Simulation summary

Phosphorus-site nitrogen (NP) (next to 2 Al and 2 B) in AlB<sub>2</sub>P<sub>2</sub>As (C2, no. 5) (1 out of 12) was studied in PET-OMat-S (machine-learned potential), where its substitution energy equals 0.2 eV.
Within PBEsol, phosphorus-site antimony (SbP) (site 1 of 8) in ordered In<sub>0.375</sub>Al<sub>0.625</sub>P (R3m, no. 160) (1 out of 24) is found to have a substitution energy of 1.2 eV.
Ge substituting for Al (site 2 of 3) in MoAl5 (P6322) (1 in 30) was studied in TM (remark: doubtful: it includes the strain energy of another functional's geometry), where its substitution energy equals 0.2 eV.
Ta substituting for W (next to 5 S and 1 Te) in a sheet of W2S3Te (1 in 12) was studied in mBEEF (remark: doubtful: it includes the strain energy of another functional's geometry), where its substitution energy equals -0.7 eV.
Pd substituting for Ir (site 1 of 3) in Sr2MgIr4Sb3 (C222) (1 in 12) was studied in PBEsol, where its substitution energy equals -0.6 eV.
Magnesium-site calcium (CaMg) in ZnTiMg (P4/nmm, no. 129) (1 out of 8) was studied in HSE06, where its substitution energy equals 0.4 eV.
Within r²SCAN, Ga substituting for Mg in wolframite-type MgMoO4 (P2/c) (1 in 4) is found to have a substitution energy of 3.0 eV.
Boron-site carbon (CB) in Pt<sub>4</sub>BaB<sub>4</sub> (I4/m, no. 87) (1 out of 12) was studied in r²SCAN, where its substitution energy equals 2.5 eV.
Ga substituting for Sn (8-fold site) in Ni6Cu4Sn3Bi (Cm) (1 in 9) was studied in HSE06, where its substitution energy equals -0.5 eV.
Within WC, lead-site bismuth (BiPb) (site 3 of 3) in Zr<sub>2</sub>HfPb<sub>3</sub>O<sub>9</sub> (P3m1, no. 156) (1 out of 9) (remark: doubtful: it includes the strain energy of another functional's geometry) is found to have a substitution energy of 2.0 eV.
Gallium-site indium (InGa) in Ga<sub>2</sub>RhSr<sub>6</sub> (P31m, no. 157) (1 out of 6) was studied in r²SCAN, where its substitution energy equals -0.3 eV.
Within r²SCAN, Ti substituting for Nb in Nb3Mo5 (Im-3m) (1 in 12) is found to have a substitution energy of -0.1 eV.
Within PBEsol, tellurium-site antimony (SbTe) in SnPd<sub>7</sub>P<sub>2</sub>Te<sub>2</sub> (I4/mmm, no. 139) (1 out of 4) is found to have a substitution energy of 0.2 eV.
Br substituting for S in Y5SnS4 (I4/m) (1 in 12) was studied in r²SCAN, where its substitution energy equals 1.9 eV.
Strontium-site yttrium (YSr) in Sn<sub>4</sub>InCu<sub>3</sub>Sr<sub>2</sub> (C222, no. 21) (1 out of 6) was studied in HSE06, where its substitution energy equals 0.1 eV.
Cobalt-site nickel (NiCo) (next to 9 Co and 3 Rh) in AgCo<sub>2</sub>Rh (P3m1, no. 156) (1 out of 18) was studied in r²SCAN (remark: doubtful: the cells may differ in a second way, such as a distortion that only some of them made, so their differences needn't come from the stated change), where its substitution energy equals 0.0 eV.